Simulation summary

## Ce3Na2Br8 (space group P1, triclinic)
r²SCAN+U shifted to the HSE06 gap results
calculated optical absorption onset relative to Eg: 0.01 eV
direct optical absorption onset E_onset at 10 μm⁻¹: 0.85 eV
α_dir(589 nm): 9.4 per μm
theoretical maximum power conversion efficiency of a 0.5 μm thick solar cell from direct absorption: 24.1 %

## SrAsH (space group R3m, rhombohedral)
r2SCAN meta-GGA results
K0: 37 GPa

## MoNbPaO6 (space group P-31c, trigonal)
r²SCAN+U results
Mo 4d orbital occupancy per atom: 4.0
mean energy of the filled molybdenum 4d states measured from the valence band edge: -4.28 eV
O 2p orbital occupancy per atom: 4.8
mean energy of the filled oxygen 2p states measured from the valence band edge: -5.25 eV

## C5H5CoN7O2 (space group P21/c, monoclinic)
r²SCAN+rVV10 results
electric field gradient (EFG) Vzz at cobalt nuclei: -10.8 ×10²¹ V/m²
Co-site field-gradient asymmetry parameter: 0.70
absolute value of the nuclear quadrupole coupling constant of cobalt: 110 MHz
highest Co NQR frequency: 22.3 MHz

## Ru2PrP2 (space group I4/mmm, tetragonal)
r2SCAN meta-GGA results
Bader partial charge averaged over Pr sites: 1.62 e
Bader partial charge averaged over Ru sites: -0.23 e
Bader partial charge averaged over P sites: -0.58 e

## Cu9La2Ca (space group R-3m, rhombohedral)
r2SCAN meta-GGA results
dNN(Cu–Cu): 2.47 angstrom
first-neighbor distance r(Ca–Cu): 3.00 angstrom
first-neighbor distance r(La–Cu): 3.06 angstrom

## Ba2HoNbO6 (barium holmium niobate) (space group Fm-3m, cubic)
HSE06 hybrid DFT results
remark: 4f levels left out
calculated minimum direct band gap: 4.49 eV

## NaKSeO3 (space group P-3m1, trigonal)
r2SCAN meta-GGA results
electron effective mass m*: 1.20 m₀